First-principles data

crystal & case & functional & remark & quadrupole coupling C_Q of ¹⁷O [MHz] & field-gradient asymmetry η \\
\hline
amorphous gallium-zinc oxide (1:5 Ga:Zn) & O atom (bonded to 4 Zn; 3.52 Å from the defect) at an O vacancy (charge 0; the missing O was bonded to 4 Zn; nearest metals Zn at 1.6 Å, Zn at 1.7 Å, Zn at 1.7 Å, Zn at 1.9 Å and Zn at 3.7 Å) & r²SCAN & such values missed their lab check; a learned potential made the glass & -3.19 & 0.45 \\